Calculated properties

We ran transition-state theory on rev-vdW-DF2//r²SCAN+rVV10 on the reaction O-AlMe(OiPr)* + NH2 → O-Al(OiPr)(CH2)* + NH3 (hydrogen abstraction by a radical; following O-H* + AlMe2(OiPr) → O-AlMe(OiPr)* + CH4; the grafted Al is bonded to one O and one OH of the surface) on α-cristobalite SiO2(101) slab with 4.9 single Si–OH groups per square nanometer of surface (lateral cell size 1.63 nm²) (remark: not checked against measurements; a higher saddle may lie on the way; a lower path may exist; depends by tenths of an eV on whether the radical is hydrogen-bonded; depends on whether the radical takes a hydrogen bond) and found that its base-10 logarithm of the forward reaction rate constant (s⁻¹) from the adsorbed complex at 300 °C is 8.4 and its base-10 logarithm of the forward reaction rate constant (s⁻¹) from the adsorbed complex at 400 °C is 9.2.
When the etch step (*N)3Si(NH2) + HF(g) + NH3(g) → (*N)3SiF + NH3(g) + NH3(g) (HF replacing NH2, with NH3 as the proton's relay) on β-Si3N4(10-10) with 4.5 NH2 and 4.5 NH per nm² (1.32 nm² cell) is calculated with transition-state theory on HSE06-D3(BJ)//r²SCAN+rVV10 with a CCSD(T) cluster correction (remark: r2SCAN+rVV10 missed its lab check on barriers), the log10 k (k in s⁻¹, reaction from the adsorbed state, 25 °C) is 0.6, the log10 k (k in s⁻¹, reaction from the adsorbed state, 250 °C) is 6.5 and the log10 k (k in s⁻¹, reaction from the adsorbed state, 600 °C) is 9.7.
When the ligand transfer F* + AlCl2(CH3) → Cl* + AlFCl(CH3), which hands Cl to a top Al atom (originally bonded to 4 F and 2 O) on amorphous AlOF (1.39 nm² cell) is calculated with transition-state theory on r²SCAN+rVV10 (remark: this method missed its lab check on barriers; a lower path may exist; one site of one small amorphous model; the barrier may be largely the molecule's release from another site; the products lie above the transition state; the starting site has a lower form), the log10 of the surface reaction rate constant in s⁻¹ at 150 °C, from the adsorbed state is -4.8, the log10 of the surface reaction rate constant in s⁻¹ at 250 °C, from the adsorbed state is -1.6 and the log10 of the surface reaction rate constant in s⁻¹ at 350 °C, from the adsorbed state is 0.5.
We ran transition-state theory on rev-vdW-DF2//r²SCAN+rVV10 on the reaction PH2C(CH3)3(g) → PHC(CH3)3* + H* (dissociative adsorption; PHC(CH3)3 goes to the Al atom and H to the As atom) at two bonded surface atoms (bare Al and bare As) on clean AlAs(110) (1.36 nm² cell) (remark: r2SCAN+rVV10 missed its lab check on barriers) and found that its base-10 logarithm of the forward reaction rate constant (s⁻¹) from the adsorbed complex at 400 °C is 3.3, its base-10 logarithm of the forward reaction rate constant (s⁻¹) from the adsorbed complex at 550 °C is 5.1 and its base-10 logarithm of the forward reaction rate constant (s⁻¹) from the adsorbed complex at 700 °C is 6.3.
We ran transition-state theory on HSE06-D3(BJ)//r²SCAN+rVV10 on the etch step (*Ge)GeF3 → *GeF + GeF2(g) (GeF2 leaving; once the site has reacted with 2 HF) on Ge(110), with one H on each top Ge atom (1.36 nm² cell) (remark: r2SCAN+rVV10 missed its lab check on barriers) and found that its log10 of the first-order rate constant (s⁻¹) for crossing the reaction barrier at 25 °C is -0.2, its log10 of the first-order rate constant (s⁻¹) for crossing the reaction barrier at 250 °C is 5.6 and its log10 of the first-order rate constant (s⁻¹) for crossing the reaction barrier at 600 °C is 8.7.
When the reaction O-H* + InMe3 → O-InMe2* + CH4 (first ligand exchange) on 4H-SiC(0001), with one OH on each top Si atom (0.98 nm² cell) is calculated with transition-state theory on HSE06-D3(BJ)//r²SCAN+rVV10 with a CCSD(T) cluster correction (remark: r2SCAN+rVV10 missed its lab check on barriers; on the hexagonally stacked one of this polytype's two terraces), the base-10 logarithm of the forward reaction rate constant (s⁻¹) from the adsorbed complex at 300 °C is 7.2 and the base-10 logarithm of the forward reaction rate constant (s⁻¹) from the adsorbed complex at 400 °C is 8.0.
We ran transition-state theory on HSE06-D3(BJ)//r²SCAN+rVV10 on the reaction N-H* + Ti(OiPr)4 → N-Ti(OiPr)3* + iPrOH (first ligand exchange) on AlN(10-10) passivated with one NH2 group per top-layer Al and one H atom per top-layer N (lateral cell size 0.93 nm²) (remark: r2SCAN+rVV10 missed its lab check on barriers; crowded by its periodic images; the products lie above the transition state) and found that its base-10 logarithm of the forward reaction rate constant (s⁻¹) from the adsorbed complex at 100 °C is 3.4, its base-10 logarithm of the forward reaction rate constant (s⁻¹) from the adsorbed complex at 200 °C is 5.3, its base-10 logarithm of the forward reaction rate constant (s⁻¹) from the adsorbed complex at 300 °C is 6.4 and its base-10 logarithm of the forward reaction rate constant (s⁻¹) from the adsorbed complex at 400 °C is 7.3.
We ran transition-state theory on RPBE//r²SCAN+rVV10 on the reaction SiH3* → SiH2* + H* (decomposition of an adsorbed fragment; the group's H moves to a surface Ge atom that is three or more bonds from its site, and its Si atom bonds to a surface Ge atom that is two bonds from its site) at the two atoms of one dimer (Ge-SiH3 and Sn-H) on clean Ge(001)-(2×1) apart from the reaction site (lateral cell area of 2.56 nm²) (remark: r2SCAN+rVV10 missed its lab check on barriers; a bare dimer is flat rather than buckled in some state; a spin crossing wasn't calculated; a structure isn't fully relaxed) and found that its log k (base 10, s⁻¹), 300 °C is 0.7, its log k (base 10, s⁻¹), 400 °C is 2.5 and its log k (base 10, s⁻¹), 500 °C is 3.8.
We ran transition-state theory on HSE06-D3(BJ)//r²SCAN+rVV10 on the reaction O-H* + O-Al(OiPr)2* → (O)2Al(OiPr)* + iPrOH (later ligand exchange; following O-H* + Al(OiPr)3 → O-Al(OiPr)2* + iPrOH; the grafted Al is bonded to one O and two OH of the surface) on hydroxylated α-Al2O3(0001), with 15.3 bridging OH per nm² (lateral cell size 1.37 nm²) (remark: r2SCAN+rVV10 missed its lab check on barriers; the products lie above the transition state) and found that its log10 of the first-order rate constant for barrier crossing in 1/s at 100 °C is 8.5, its log10 of the first-order rate constant for barrier crossing in 1/s at 200 °C is 9.4, its log10 of the first-order rate constant for barrier crossing in 1/s at 300 °C is 10.0 and its log10 of the first-order rate constant for barrier crossing in 1/s at 400 °C is 10.4.
We ran transition-state theory on RPBE//r²SCAN+rVV10 on the reaction PH2* → PH* + H* (decomposition of an adsorbed fragment; the group's H moves to a surface Si atom that is three or more bonds from its site, and its P atom bonds to a surface Si atom that is bonded to its site) at two neighbouring rebonded atoms at a step's foot (Si-PH2 and Si-H) on otherwise clean Si(001)-2×1 with rebonded SB steps (4.73 nm² cell) (remark: r2SCAN+rVV10 missed its lab check on barriers; a bare dimer is flat rather than buckled in some state; a spin crossing wasn't calculated; its electronic state is in doubt; the steps were kept buckled, though a level form with spins is lower in some methods) and found that its log k (base 10, s⁻¹), 400 °C is 4.2, its log k (base 10, s⁻¹), 600 °C is 6.2, its log k (base 10, s⁻¹), 800 °C is 7.5 and its log k (base 10, s⁻¹), 1000 °C is 8.3.
We ran transition-state theory on r²SCAN+rVV10 on the reaction H* + H* → H2(g) (recombinative desorption) at two neighbouring rebonded atoms at a step's foot (Si-H and Ge-H) on 2×1-reconstructed Si(001) with rebonded SB steps, otherwise Cl-terminated (lateral cell area of 4.73 nm²) (remark: this method missed its lab check on barriers) and found that its log k (base 10, s⁻¹), 400 °C is -0.5, its log k (base 10, s⁻¹), 600 °C is 2.9, its log k (base 10, s⁻¹), 800 °C is 5.1 and its log k (base 10, s⁻¹), 1000 °C is 6.6.
We ran transition-state theory on HSE06-D3(BJ)//r²SCAN+rVV10 on the reaction In (second layer) + Si (top layer) → In (top layer) + Si (second layer) (direct exchange between the top two layers; the two bonded atoms swap places directly, with no adatom or vacancy to help) on 2×1-reconstructed clean Si(001) surface at +3.0% biaxial in-plane strain (lateral cell area of 2.51 nm²) (remark: not checked against measurements; a bare dimer is flat rather than buckled in some state; its electronic state is in doubt; on this stretched face a flat dimer may be lower; this method's largest rise lies between other states) and found that its log k (base 10, s⁻¹), 400 °C is 4.4, its log k (base 10, s⁻¹), 600 °C is 6.5, its log k (base 10, s⁻¹), 800 °C is 7.8 and its log k (base 10, s⁻¹), 1000 °C is 8.7.